wurtzite AlN [P63mc], Be on Al's site next to Ge on Al's site, charge -1, spin 1/2, about Cs symmetry, nucleus: Al with 4 N at 1.89 to 1.91 Å, 2.94 Å from the atom with the most spin, mean of 2 alike, the higher in isotropic coupling's size of 2 such by HSE06 (remark: this charge is never the stable one) => quadrupole coupling eQVzz/h of ²⁷Al -2.04 MHz, field-gradient asymmetry η 0.45, net spin on the atom (in its Voronoi cell) 0.034 electrons, net s spin on the atom (in its PAW sphere) -0.001 electrons, net p spin on the atom (in its PAW sphere) 0.001 electrons, net d spin on the atom (in its PAW sphere) 0.003 electrons
corundum (Al2O3), Zn_Al-C_O, charge 0, spin 1/2, about C1 symmetry, nucleus: Al with 5 O at 1.80 to 2.03 Å and 1 C at 2.00 Å, 2.0 Å from the atom with the most spin by PBEsol on HSE06 geometries (remark: this charge is never the stable one; the sign means little, as η is near 1) => quadrupole coupling eQVzz/h of ²⁷Al 6.37 MHz